Calculated properties

## amorphous TiSi2O6, one Cl2 molecule
transition-state theory on r²SCAN on r²SCAN+rVV10 geometries results
remark: not checked against measurements; a learned potential made the glass; for the intact gas, which may also react with the glass; uncertain by an order of magnitude or more; a real film may be far more permeable; in some cells counted from a lower form of the glass, or a lower path may be missing
common logarithm of the infinite-dilution permeability in mol m⁻¹ s⁻¹ Pa⁻¹ at T = 200 °C (median of 5 supercells): -41.2
common logarithm of the infinite-dilution permeability in mol m⁻¹ s⁻¹ Pa⁻¹ at T = 400 °C (median of 5 supercells): -33.8
common logarithm of the infinite-dilution permeability in mol m⁻¹ s⁻¹ Pa⁻¹ at T = 900 °C (median of 5 supercells): -26.1

## hydrogenated amorphous silicon carbonitride (SiCN:H) with 21% H (modelled as Si46N32C26H28), one H2O molecule, at one cell's bottleneck, in a ring of 10 Si, 6 C and 4 N atoms, centred 1.71 Å from the nearest atom of the undisturbed glass, closest contact H to H 1.60 Å
transition-state theory on r²SCAN+rVV10 results
remark: not checked against measurements; the glass is a bond-switching model; for the intact gas, which may also react with the glass; uncertain by an order of magnitude or more; a real film may be far more permeable
log10 of that cell's dilute-gas permeability in mol/(m s Pa) at 200 °C: -15.8
log10 of that cell's dilute-gas permeability in mol/(m s Pa) at 400 °C: -15.7

## non-crystalline SiO2 of normal mass density from a bond-switching simulation, one HCl molecule, at one cell's bottleneck, in a ring of 7 Si and 7 O atoms, centred 2.27 Å from the nearest atom of the undisturbed glass, closest contact H to O 1.92 Å
transition-state theory on r²SCAN+rVV10 results
remark: not checked against measurements; the glass is a bond-switching model; the top is approximate, as no saddle converged; uncertain by an order of magnitude or more; a real film may be far more permeable
log10 of that cell's dilute-gas permeability in mol/(m s Pa) at 200 °C: -26.8
log10 of that cell's dilute-gas permeability in mol/(m s Pa) at 400 °C: -23.4
log10 of that cell's dilute-gas permeability in mol/(m s Pa) at 900 °C: -19.9

## amorphous La2Si2O7, one Kr atom, at one cell's bottleneck, centred 1.75 Å from the nearest atom of the undisturbed glass, closest contact Kr to O 2.71 Å
transition-state theory on r²SCAN+rVV10 results
remark: not checked against measurements; a learned potential made the glass; bonds of the glass change; what the saddle joins is unconfirmed; one of the path's saddles is unconfirmed, so the barrier may be too low; a lower path may be missing; uncertain by an order of magnitude or more; a real film may be far more permeable
log10 of that cell's dilute-gas permeability in mol/(m s Pa) at 25 °C: -71.2
log10 of that cell's dilute-gas permeability in mol/(m s Pa) at 200 °C: -50.2
log10 of that cell's dilute-gas permeability in mol/(m s Pa) at 400 °C: -39.6
log10 of that cell's dilute-gas permeability in mol/(m s Pa) at 900 °C: -28.9

## amorphous Nb2O5 network, one Kr atom, at one cell's bottleneck, in a ring of 6 Nb and 6 O atoms, centred 2.06 Å from the nearest atom of the undisturbed glass, closest contact Kr to O 2.77 Å
transition-state theory on r²SCAN+rVV10 results
remark: not checked against measurements; a learned potential made the glass; bonds of the glass change; uncertain by an order of magnitude or more; a real film may be far more permeable
log10 of that cell's dilute-gas permeability in mol/(m s Pa) at 25 °C: -37.3
log10 of that cell's dilute-gas permeability in mol/(m s Pa) at 200 °C: -28.8
log10 of that cell's dilute-gas permeability in mol/(m s Pa) at 400 °C: -24.6

## amorphous GeS2 network, one NH3 molecule
transition-state theory on r²SCAN+rVV10 results
remark: not checked against measurements; a learned potential made the glass; may hold only below about 10^-7 Pa; uncertain by an order of magnitude or more; a real film may be far more permeable; in some cells one of the path's saddles is unconfirmed, so the barrier may be too low, or a lower path may be missing, or the barrier is only a lower bound for its path, or the top is approximate, as no saddle converged
common logarithm of the infinite-dilution permeability in mol m⁻¹ s⁻¹ Pa⁻¹ at T = 25 °C (median of 5 supercells): -15.7

## amorphous Sc2O3, one He atom
transition-state theory on PBE0-D3(BJ) on r²SCAN+rVV10 geometries results
remark: not checked against measurements; a learned potential made the glass; uncertain by an order of magnitude or more; a real film may be far more permeable; in some cells a lower path may be missing
common logarithm of the infinite-dilution permeability in mol m⁻¹ s⁻¹ Pa⁻¹ at T = 25 °C (median of 5 supercells): -42.6
common logarithm of the infinite-dilution permeability in mol m⁻¹ s⁻¹ Pa⁻¹ at T = 200 °C (median of 5 supercells): -31.8
common logarithm of the infinite-dilution permeability in mol m⁻¹ s⁻¹ Pa⁻¹ at T = 400 °C (median of 5 supercells): -26.4

## amorphous SiO2 with one OH group to six Si (modelled as Si36O75H6), one Cl2 molecule, at one cell's bottleneck, centred 2.2 Å from the nearest atom of the undisturbed glass, closest contact Cl to H 2.75 Å
transition-state theory on r²SCAN+rVV10 results
remark: not checked against measurements; the glass is a bond-switching model; may hold only below about 10^3 Pa; uncertain by an order of magnitude or more; a real film may be far more permeable
log10 of that cell's dilute-gas permeability in mol/(m s Pa) at 25 °C: -27.9

## amorphous Si4O5N2 network, one NH3 molecule, at one cell's bottleneck, in a ring of 8 Si, 3 N and 5 O atoms, centred 2.03 Å from the nearest atom of the undisturbed glass, closest contact H to O 1.94 Å
transition-state theory on r²SCAN+rVV10 results
remark: not checked against measurements; a learned potential made the glass; a lower path may be missing; uncertain by an order of magnitude or more; a real film may be far more permeable
log10 of that cell's dilute-gas permeability in mol/(m s Pa) at 200 °C: -32.7
log10 of that cell's dilute-gas permeability in mol/(m s Pa) at 400 °C: -27.6
log10 of that cell's dilute-gas permeability in mol/(m s Pa) at 900 °C: -22.4

## amorphous Zr2Al2O7 network, one triplet O2 molecule
transition-state theory on r²SCAN on r²SCAN+rVV10 geometries results
remark: not checked against measurements; a learned potential made the glass; the search can miss sites where the gas takes an electron or reacts; for the intact gas, which may also react with the glass; may be too low, as a cell with no path isn't counted; uncertain by an order of magnitude or more; a real film may be far more permeable; in some cells the gas is partly an ion, which semilocal DFT favours, or some of the gas's spin passes to the glass, or a lower path may be missing
common logarithm of the infinite-dilution permeability in mol m⁻¹ s⁻¹ Pa⁻¹ at T = 25 °C (median of 3 supercells): -95.7
common logarithm of the infinite-dilution permeability in mol m⁻¹ s⁻¹ Pa⁻¹ at T = 200 °C (median of 3 supercells): -66.1
common logarithm of the infinite-dilution permeability in mol m⁻¹ s⁻¹ Pa⁻¹ at T = 400 °C (median of 3 supercells): -51.0

## amorphous GeSe2 network, one CO2 molecule, at one cell's bottleneck, centred 2.13 Å from the nearest atom of the undisturbed glass, closest contact O to Se 2.97 Å
transition-state theory on r²SCAN+rVV10 results
remark: not checked against measurements; a learned potential made the glass; may hold only below about 10^5 Pa; uncertain by an order of magnitude or more; a real film may be far more permeable
log10 of that cell's dilute-gas permeability in mol/(m s Pa) at 25 °C: -20.7

## a-C:H with a hydrogen content of 36 at.% (simulation cell C96H54), one CO2 molecule, at one cell's bottleneck, in a ring of 23 C atoms, centred 1.52 Å from the nearest atom of the undisturbed glass, closest contact O to H 1.83 Å
transition-state theory on r²SCAN+rVV10 results
remark: not checked against measurements; the glass is a bond-switching model; for the intact gas, which may also react with the glass; uncertain by an order of magnitude or more; a real film may be far more permeable
log10 of that cell's dilute-gas permeability in mol/(m s Pa) at 200 °C: -37.2
log10 of that cell's dilute-gas permeability in mol/(m s Pa) at 400 °C: -30.7